Formula & Functional & First reactant's reacting Hf–N bond length [Å] & First-reactant Mayer bond order for the Hf–N bond that undergoes reaction & Hf Hirshfeld charge (first reactant) [e] & Second reactant's reacting Si–I bond length [Å] & Mayer bond order (MBO) of the reactive Si–I bond in the second reactant & Hirshfeld charge at the Si center of the second reactant [e] \\
\hline
ligand exchange Hf(N(CH3)2)4(g) + SiH2I2(g) → Hf(N(CH3)2)3I(g) + SiH2IN(CH3)2(g) & ωB97X-D3(BJ) & 2.05 & 1.04 & 0.70 & 2.41 & 1.18 & 0.24 \\